Q: What does HSE06 hybrid DFT give for a (11-20) film of InAu₂SbBi₂ (thickness t ≈ 9 Å (ordered-cell indices), Ag substitution at the outermost In sites)?
A: The work function is 4.25 eV.

Task: estimate the r²SCAN+rVV10 result for a (100) slab of Mo₄Nb (space group I4/m) (film thickness 3.5 Å).
Answer: work function 4.32 eV

Task: estimate the HSE06 hybrid DFT result for a (110) slab of Ni₂FeMn₃ (space group P4/mmm) (film thickness 4.0 Å).
Answer: work function 3.93 eV

Task: estimate the r2SCAN meta-GGA result for a (10-10) film of Bi₂PdCa₆ (thickness t ≈ 7 Å (ordered-cell indices), Sr substitution at the outermost Ca sites).
Answer: work function 2.60 eV

Task: estimate the r2SCAN meta-GGA result for a (100) slab of AlPdBaSi₂ (space group I-4m2) (film thickness 4.3 Å).
Answer: work function 3.21 eV

Q: What does r²SCAN+SOC give for a (10-10) slab of InAg (space group P6/mmm) (film thickness 8.2 Å) (remark: doubtful)?
A: The work function is 4.11 eV.

Task: estimate the HSE06 hybrid DFT result for a (100) slab of Zr₃GeO (space group Cmcm) (film thickness 7.0 Å).
Answer: work function 3.04 eV

Task: estimate the HSE06 hybrid DFT result for a (010) slab of In₆Mg₅Sr (space group Cmmm) (film thickness 14.2 Å).
Answer: work function 3.79 eV

Task: estimate the HSE06 hybrid DFT result for the (001) surface of Ti2Ni3 (space group Cmcm) (4.3 Å film).
Answer: work function 4.19 eV

Task: estimate the r²SCAN+D3(BJ) result for a (111) slab of In₂Hf₆S (space group Fm-3m) (film thickness 21.0 Å).
Answer: work function 4.02 eV

Task: estimate the DFT (PBEsol) result for the (11-20) surface of Sn4SbP2 (space group R-3m) (10.2 Å film).
Answer: work function 4.35 eV

Q: What does BEEF-vdW give for a (110) slab of MoWNb₂ (space group Fm-3m) (film thickness 9.0 Å)?
A: The work function is 4.68 eV.

Q: What does HSE06 hybrid DFT give for a (010) slab of Sc₅As₄Se (space group Immm) (film thickness 10.8 Å)?
A: The work function is 3.63 eV.

Task: estimate the DFT (PBEsol) result for a (010) slab of Cu₇Pt₃ (space group C2/m) (film thickness 3.7 Å).
Answer: work function 4.99 eV

Q: What does r²SCAN+SOC give for a (001) slab of AgMo₆ (space group Fmmm) (film thickness 15.8 Å)?
A: The work function is 4.60 eV.

Task: estimate the HSE06 hybrid DFT result for a (11-20) slab of ZnNiBe₆ (space group R-3m) (film thickness 5.5 Å).
Answer: work function 5.04 eV

Q: What does HSE06 hybrid DFT give for a (110) slab of MoW₄Ta₃ (space group P4/mmm) (film thickness 4.5 Å)?
A: The work function is 4.72 eV.

Q: What does HISS+SOC give for a (0001) slab of NbK₂Cl₆ (space group P-3m1) (film thickness 11.3 Å)?
A: The work function is 4.70 eV.

Task: estimate the HISS+SOC result for a (11-20) slab of GaZnSr (space group P6₃/mmc) (film thickness 9.1 Å).
Answer: work function 3.45 eV

Q: What does rMS-RPBEl give for the (001) surface of rock-salt ThC (space group Fm-3m) (5.3 Å film)?
A: The work function is 2.40 eV.

Q: What does DFT (PBEsol) give for a (10-10) slab of TiLiRb₂Cl₆ (space group P-3m1) (film thickness 6.0 Å)?
A: The work function is 3.32 eV.

Q: What does DFT (PBEsol) give for a (111) slab of Ni (film thickness 6.0 Å)?
A: The work function is 5.18 eV.
In experiments on it, the work function is 5.2 eV ((111) face).

Task: estimate the DFT (PBEsol) result for the (100) surface of MnGaAl2 (space group I4/mmm) (3.7 Å film).
Answer: work function 3.99 eV

Task: estimate the HSE06 hybrid DFT result for a (100) slab of SnPt₂Ca₂ (space group Immm) (film thickness 8.9 Å).
Answer: work function 3.74 eV

Task: estimate the DFT (PBEsol) result for a (001) slab of La₂Sb (space group Pnma) (film thickness 10.5 Å).
Answer: work function 2.84 eV

Q: What does HSE06 hybrid DFT give for a (100) slab of AuMg₂BaSi (space group I4mm) (film thickness 4.5 Å)?
A: The work function is 2.48 eV.

Task: estimate the optB88-vdW result for a (001) slab of Pd₂Ti (space group I4/mmm) (film thickness 12.9 Å).
Answer: work function 4.62 eV

Task: estimate the HSE06 hybrid DFT result for a (110) film of AgAuSc (thickness of about 7 Å, with substitution of the outermost Ag by Cd).
Answer: work function 4.28 eV

Q: What does AM05 give for a (010) slab of In₂Hf (space group Cmmm) (film thickness 6.7 Å)?
A: The work function is 3.77 eV.

Q: What does DFT (PBEsol) give for Zr(Bi) in a sheet of Bi₂MgTe₄ (on 1 of 8 sublattice sites) (remark: doubtful)?
A: The work function is 4.22 eV.

Q: What does DFT (PBEsol) give for a (10-10) slab of Co₅Ir (space group P-62m) (film thickness 15.1 Å)?
A: The work function is 4.55 eV.

Q: What does r2SCAN meta-GGA give for a (10-10) slab of Al₃RuTi₂ (space group P6₃/mmc) (film thickness 13.2 Å)?
A: The work function is 3.94 eV.